According to r2SCAN+rVV10, Ge₂Te₃ (space group R-3) has an aa component of the lattice thermal conductivity tensor at 300 K (BTE with r2SCAN force constants) of 0.93 W/mK, a κ_L along b at 300 K (r2SCAN, phonon BTE) of 0.93 W/mK, a κ_L along c at 300 K (r2SCAN-BTE) of 0.50 W/mK, a Λ_50 at 300 K (phonon BTE, r2SCAN) of 59.6 nm, an isotopically pure average lattice thermal conductivity at 300 K (r2SCAN, BTE) of 0.79 W/mK and a fractional four-phonon contribution to the inverse lifetime of heat-carrying phonons at 300 K from Boltzmann transport theory at the r2SCAN level of 7.0 %.